Simulation summary

formula	symmetry	system	method	remark	work function φ [eV]
LaRhNP	P4/nmm	(100) facet, thickness t = 5.8 Å	mBEEF	-	3.09
Fe4CoAl2	R-3m	(0001) surface, 11.5 Å film	HSE06	doubtful	3.95
Hf<sub>6</sub>VZn<sub>5</sub>	Cmmm	(010) facet, thickness t = 6.9 Å	r2SCAN	doubtful	4.23
MgHfZrAg	-	(110)-oriented slab, thickness of about 9 Å, with substitution of the outermost Ag by Li	HSE06	-	3.75
IrIn<sub>2</sub>O<sub>6</sub>	Pnnm	(001) facet, thickness t = 13.1 Å	TASK	-	4.67
VGa<sub>2</sub>Al<sub>8</sub>	P-1	(001) facet, thickness t = 13.9 Å	MS-B86bl	-	4.19
Fe<sub>2</sub>Co<sub>3</sub>Ni<sub>4</sub>	C2/m	(100) facet, thickness t = 10.0 Å	r²SCAN+rVV10	-	4.39
LaAuN	P4/nmm	(100) facet, thickness t = 5.5 Å	TM	-	2.97
V<sub>5</sub>Ir	Cmmm	(100) facet, thickness t = 8.5 Å	r²SCAN+rVV10	-	4.98
HfN	-	(11-20)-oriented slab, thickness of about 8 Å, with substitution of the outermost Hf by Zr	PBEsol	-	3.33
Co<sub>3</sub>Sn<sub>4</sub>	R-3m	(0001) facet, thickness t = 8.8 Å	LDA	-	4.30
Sc<sub>4</sub>FeBi	C2/c	(001) facet, thickness t = 5.2 Å	r2SCAN	-	3.13